Formula  Symmetry  Functional  Volume [Å³/atom]
Zn6Sr3AsP2Sb3  P31m  PBEsol  23